DFT results

crystal, symmetry, theory, unit-cell edge length a [Å], b-axis length [Å], unit-cell parameter c [Å], crystallographic density Dx [g/cm3], mean nearest-neighbour (NN) spacing [Å]
CoAgCl3, Cmc21, r2SCAN+D3(BJ), 3.742, 20.00, 6.253, 3.877, 2.326